DFT results

2H-LiNbSe2 by G₀W₀@r²SCAN, with spin-orbit coupling where it matters, at 300 K => DOS mass of electrons m_de from G0W0 quasiparticle bands 1.87 m₀
TiSn3O8 in No. 7, start: r²SCAN, carriers: electrons by G₀W₀@r²SCAN, with spin-orbit coupling where it matters, at 300 K => DOS mass of electrons m_de from G0W0 quasiparticle bands 0.49 m₀
1T-zirconium diselenide in No. 164 by G₀W₀@r²SCAN, with spin-orbit coupling where it matters, at 300 K => DOS mass of electrons m_de from G0W0 quasiparticle bands 1.67 m₀
vanadium(V) oxide in No. 85 by G₀W₀@r²SCAN, with spin-orbit coupling where it matters, at 300 K => DOS mass of electrons m_de from G0W0 quasiparticle bands 3.30 m₀
TlYTe4 in No. 140, start: r²SCAN, carriers: electrons by G₀W₀@r²SCAN, with spin-orbit coupling where it matters, at 300 K => DOS mass of electrons m_de from G0W0 quasiparticle bands 1.60 m₀
magnesium orthostannate in No. 91, start: r²SCAN, carriers: electrons by G₀W₀@r²SCAN, with spin-orbit coupling where it matters, at 300 K => DOS mass of electrons m_de from G0W0 quasiparticle bands 0.33 m₀
Na4ZnP2 in R-3m by G₀W₀@r²SCAN, with spin-orbit coupling where it matters, at 300 K => DOS mass of electrons m_de from G0W0 quasiparticle bands 0.22 m₀
KBC5 in No. 25, start: r²SCAN, carriers: electrons by G₀W₀@r²SCAN, with spin-orbit coupling where it matters, at 300 K => DOS mass of electrons m_de from G0W0 quasiparticle bands 0.34 m₀
YTa3O6 in No. 189, start: r²SCAN, carriers: both by G₀W₀@r²SCAN, with spin-orbit coupling where it matters, at 300 K => DOS mass of electrons m_de from G0W0 quasiparticle bands 2.77 m₀, DOS mass of holes m_dh from G0W0 quasiparticle bands 0.75 m₀
InSbS3 in No. 62, start: r²SCAN, carriers: electrons by G₀W₀@r²SCAN, with spin-orbit coupling where it matters, at 300 K => DOS mass of electrons m_de from G0W0 quasiparticle bands 0.91 m₀
HgGeS in No. 11 by G₀W₀@r²SCAN, with spin-orbit coupling where it matters, at 300 K => DOS mass of electrons m_de from G0W0 quasiparticle bands 0.39 m₀
YPSe4 in No. 2 by G₀W₀@r²SCAN, with spin-orbit coupling where it matters, at 300 K => DOS mass of electrons m_de from G0W0 quasiparticle bands 1.39 m₀